Simulation summary

Crystal  System  Theory  Remark  Result
a-Si3N4 with an areal density of 4.3 per nm² for NH2 and 4.3 per nm² for NH  reaction NH2* + MeSO3H → O3SMe* + NH3 (MeSO3H = methanesulfonic acid), 1.16 nm² supercell, gas pressure 10 Pa  transition-state theory on HSE06-D3(BJ)//r²SCAN+rVV10  r2SCAN+rVV10 missed its lab check on sticking probabilities; its edge-sharing tetrahedra may be unusually reactive; one patch of a glass that a learned potential made; the slab has a lower form  log10 of the net rate per site in s⁻¹, ignoring competing reactions (150 °C) 4.3; log10 of the net rate per site in s⁻¹, ignoring competing reactions (250 °C) 3.8; log10 of the net rate per site in s⁻¹, ignoring competing reactions (350 °C) 3.2; log10 of the net rate per site in s⁻¹, ignoring competing reactions (450 °C) 2.6
bare Ru(0001)  reaction [C4H9S]* + RuCpEt(CO)2 → [C4H9S]Ru(C5H5)Et(CO)* + CO (RuCpEt(CO)2 = dicarbonyl(cyclopentadienyl)(ethyl)ruthenium) at a full inhibitor layer of butanethiol (bound by BuSH → C4H9S* + ½ H2; 5.7 per nm²), less one molecule per cell,, 1.57 nm² cell, gas at 10 Pa  transition-state theory on optB88-vdW//r²SCAN+rVV10  not checked against measurements; from a constrained structure, not a true saddle; the final products' energy is unknown; with estimated vibrations  log10 of the net rate per site in s⁻¹, ignoring competing reactions (150 °C) -26.3; log10 of the net rate per site in s⁻¹, ignoring competing reactions (250 °C) -21.9; log10 of the net rate per site in s⁻¹, ignoring competing reactions (350 °C) -18.8
clean molybdenum (110) surface  reaction Mo(C6H6)2 → C12H11Mo* + H* (by C-H scission) at a full inhibitor layer of (dimethylamino)trimethylsilane (bound by SiMe3(NMe2) → SiC5H14N* + ½ H2; 2.0 per nm²), 1.54 nm² supercell, gas pressure 10 Pa  transition-state theory on optB88-vdW//r²SCAN+rVV10  not checked against measurements; a structure isn't fully relaxed; an unconfirmed saddle; assumes that the H is carried off; the inhibitors move aside, over an unknown barrier; with estimated vibrations  log10 of the net rate per site in s⁻¹, ignoring competing reactions (150 °C) -4.3; log10 of the net rate per site in s⁻¹, ignoring competing reactions (250 °C) -3.6; log10 of the net rate per site in s⁻¹, ignoring competing reactions (350 °C) -3.1
amorphous SiO2 film surface with an areal OH density of 4.1/nm²  reaction [C2H3O2]* + Hf(NMe2)4 → NMe2* + [C2H3O2]Hf(NMe2)3 (Hf(NMe2)4 = tetrakis(dimethylamido)hafnium) at a full inhibitor layer of acetic acid (bound by AcOH + OH* → C2H3O2* + H2O; 3.4 per nm²), 1.45 nm² supercell, gas pressure 10 Pa  transition-state theory on r²SCAN+rVV10  not checked against measurements; from a constrained structure, not a true saddle; one patch of a glass that a learned potential made; the slab has a lower form; with estimated vibrations  log10 of the net rate per site in s⁻¹, ignoring competing reactions (150 °C) 4.0; log10 of the net rate per site in s⁻¹, ignoring competing reactions (250 °C) 2.7; log10 of the net rate per site in s⁻¹, ignoring competing reactions (350 °C) 1.4
clean tungsten (110) surface  reaction Mo(CO)6 → Mo(CO)5* + CO* at a full inhibitor layer of butylamine (bound by BuNH2 → C4H10N* + ½ H2; 6.1 per nm²), less one molecule per cell,, 1.48 nm² supercell, gas pressure 10 Pa  transition-state theory on r²SCAN+rVV10  not checked against measurements; from a constrained structure, not a true saddle; the inhibitors move aside, over an unknown barrier; the top may be a constrained point on the way into the layer; with estimated vibrations  log10 of the net rate per site in s⁻¹, ignoring competing reactions (150 °C) -30.2; log10 of the net rate per site in s⁻¹, ignoring competing reactions (250 °C) -24.8; log10 of the net rate per site in s⁻¹, ignoring competing reactions (350 °C) -21.2
amorphous HfO2 with 6.7 OH per nm²  reaction [C5H7O2]* + Hf(OtBu)4 → OtBu* + [C5H7O2]Hf(OtBu)3* (Hf(OtBu)4 = tetrakis(tert-butoxo)hafnium) at a full inhibitor layer of acetylacetone (enol) (bound by Hacac + OH* → C5H7O2* + H2O; 3.3 per nm²), less one molecule per cell,, 1.19 nm² cell, gas at 10 Pa  transition-state theory on ωB97M-V//r²SCAN+rVV10  not checked against measurements; an unconfirmed saddle; crowded by its periodic images; one patch of a glass that a learned potential made; the product can fall back, so it assumes a further step that takes 1 s; with estimated vibrations  log10 of the net rate per site in s⁻¹, ignoring competing reactions (150 °C) -21.3; log10 of the net rate per site in s⁻¹, ignoring competing reactions (250 °C) -21.3; log10 of the net rate per site in s⁻¹, ignoring competing reactions (350 °C) -21.3
amorphous Al2O3 film surface with an areal OH density of 7.2/nm²  reaction [C2H3O2]* + MoO2Br2 → Br* + [C2H3O2]MoO2Br* at a full inhibitor layer of acetic acid (bound by AcOH + OH* → C2H3O2* + H2O; 5.4 per nm²), 1.11 nm² supercell, gas pressure 10 Pa  transition-state theory on r²SCAN+rVV10  not checked against measurements; a chelated product may be lower; from a constrained structure, not a true saddle; includes a rearrangement of the surface; one patch of a glass that a learned potential made; other bonds change too; the product can fall back, so it assumes a further step that takes 1 s; the reference layer relaxed to a lower form; the slab has a lower form; with estimated vibrations  log10 of the net rate per site in s⁻¹, ignoring competing reactions (250 °C) -15.3; log10 of the net rate per site in s⁻¹, ignoring competing reactions (400 °C) -14.9; log10 of the net rate per site in s⁻¹, ignoring competing reactions (550 °C) -14.7
bare Cu(111)  reaction [C4H9O3P]H* + Ru(EtCp)2 → [C4H9O3P]Ru(EtCp)* + EtCpH (Ru(EtCp)2 = bis(ethylcyclopentadienyl)ruthenium) at a full inhibitor layer of butylphosphonic acid (bound by BuPO3H2 → PC4H10O3* + ½ H2; 5.4 per nm²), less one molecule per cell,, 1.48 nm² cell, gas at 10 Pa  transition-state theory on optB88-vdW//r²SCAN+rVV10  not checked against measurements; no saddle was found; the products lie above the transition state; the reference layer relaxed to a lower form; with estimated vibrations  log10 of the net rate per site in s⁻¹, ignoring competing reactions (150 °C) -28.3; log10 of the net rate per site in s⁻¹, ignoring competing reactions (250 °C) -22.8; log10 of the net rate per site in s⁻¹, ignoring competing reactions (350 °C) -18.9
clean (100)-oriented TiN surface  reaction MoO2Cl2 → MoO2Cl* + Cl* at a full inhibitor layer of acetylacetone (enol) (bound by Hacac → C5H7O2* + ½ H2; 3.4 per nm²), less one molecule per cell,, 1.78 nm² supercell, gas pressure 10 Pa  transition-state theory on optB88-vdW//r²SCAN+rVV10  not checked against measurements; from a constrained structure, not a true saddle; its electronic state is in doubt; the adsorbed precursor is ionized, so this holds only at about one per cell; the rate leaves out the wait in a deeper state, so may be far too fast; the top may be a constrained point on the way into the layer; with estimated vibrations  log10 of the net rate per site in s⁻¹, ignoring competing reactions (250 °C) 4.2; log10 of the net rate per site in s⁻¹, ignoring competing reactions (400 °C) 4.1; log10 of the net rate per site in s⁻¹, ignoring competing reactions (550 °C) 3.8